Calculated properties

## V3B4(015) surface [Immm]
DFT-r2SCAN results
surface formation energy: 3.31 J/m2

## YZnAlGe2 [P3m1], (10-13) surface
DFT-r2SCAN results
surface formation energy: 1.01 J/m2

## ZnTaO3(102) surface [P-1]
DFT-r2SCAN results
surface formation energy: 0.62 J/m2

## KZn2(BO3)Br2(0001) surface [R32]
DFT-r2SCAN results
surface formation energy: 0.24 J/m2

## CaCoSi2(100) surface [P21/m], NSP calculation
DFT-r2SCAN results
surface formation energy: 1.11 J/m2

## KBrO4(105) surface [I41/a]
DFT-r2SCAN results
surface formation energy: 0.41 J/m2

## double perovskite Sr2FeSbO6(111) surface [P21/c]
r²SCAN+U results
surface formation energy: 1.41 J/m2

## Ir2ZrSi [Cmcm], (010) surface
DFT-r2SCAN results
surface formation energy: 2.37 J/m2

## Ti2NbSb(001) surface [P4/mmm]
DFT-PBEsol results
surface formation energy: 1.49 J/m2

## TlPr3O6(110) surface [Ia-3]
DFT-r2SCAN results
surface formation energy: 0.88 J/m2

## Ti2NbSn(111) surface [Fm-3m]
DFT-r2SCAN results
surface formation energy: 2.01 J/m2

## SrSn3Se4(11-1) surface [Pm]
DFT-r2SCAN results
surface formation energy: 0.28 J/m2

## NaAl6Sb7Te8Cl24 [P1], (010) surface
r²SCAN+rVV10 results
remark: may be polar
surface formation energy: 0.21 J/m2

## Cu2CdSiSeS3(11-2) surface [Cm]
r²SCAN+rVV10 results
surface formation energy: 0.68 J/m2

## TaV2N3 [C2/m], (201) surface
DFT-r2SCAN results
surface formation energy: 1.62 J/m2

## TeI3Cl(110) surface [Pmn21]
r²SCAN+rVV10 results
surface formation energy: 0.13 J/m2

## EuY2O4(311) surface [Fd-3m]
DFT-r2SCAN results
remark: may be polar
surface formation energy: 1.22 J/m2

## La2MgMnO6 [R-3], (01-15) surface
r²SCAN+U results
surface formation energy: 1.60 J/m2

## Hf2Zn(102) surface [I4/mmm]
DFT-r2SCAN results
surface formation energy: 2.02 J/m2

## CaY2Ge4O12(221) surface [P4/nbm]
r²SCAN+rVV10 results
surface formation energy: 1.37 J/m2

## Y6In2N(110) surface [Fm-3m]
DFT-r2SCAN results
surface formation energy: 1.20 J/m2

## CaTiO3(01-15) surface [R-3c]
DFT-r2SCAN results
surface formation energy: 1.22 J/m2

## Hf5Al3N [P63/mcm], (10-12) surface
DFT-r2SCAN results
surface formation energy: 2.10 J/m2

## RbSc(SO4)2 [P-3m1], (0001) surface
r²SCAN+rVV10 results
surface formation energy: 0.34 J/m2

## SrNb2O6(101) surface [P21/c]
DFT-r2SCAN results
surface formation energy: 1.00 J/m2

## Sc4Cr2O9(01-12) surface [P-3c1]
DFT-r2SCAN results
surface formation energy: 1.39 J/m2

## Sc2Si(102) surface [Pnma]
r²SCAN+rVV10 results
surface formation energy: 1.68 J/m2

## ZrRu6P4(20-21) surface [P-6m2]
DFT-r2SCAN results
surface formation energy: 2.03 J/m2

## Hg3Bi4Sb2(010) surface [P-1]
r²SCAN+rVV10 results
remark: perhaps lowered by a distortion
surface formation energy: 0.40 J/m2

## FeV3(PO4)6 [R3], (10-14) surface
r²SCAN+U results
surface formation energy: 0.99 J/m2

## Sr3Ga2O6(10-11) surface [R-3m]
DFT-r2SCAN results
remark: may be polar
surface formation energy: 1.18 J/m2

## Sc5AsSe5(010) surface [C2/m]
DFT-r2SCAN results
surface formation energy: 0.49 J/m2